Simulation summary

## monoclinic Na₂ScCrO₄ in P2/m, neutral V_O (6-fold site), 32-atom cell
HSE06 results
mean outward NN displacement Δr around the defect: 0.031 Å
largest displacement magnitude among host-lattice atoms: 0.145 Å